Simulation summary

Compound & Case & Method & Remark & Surface stress along the cell's 7.17 Å edge (positive if tensile) [N/m] & Surface stress perpendicular to the cell's 7.17 Å edge (positive if tensile) [N/m] & Magnitude of the shear surface stress along the cell's 7.17 Å edge [N/m] \\
\hline
a free-standing (111) film of 4 cation layers cut from polar orthorhombic (Pca21) ZrO2 & polar axis c, with 4 H2O taken up on each face and 1 × (H⁺ taken off on the positive face and H⁺ added on the negative face) per 46 Å² cell & r²SCAN+rVV10 & not checked against measurements & 1.03 & 0.67 & 0.01 \\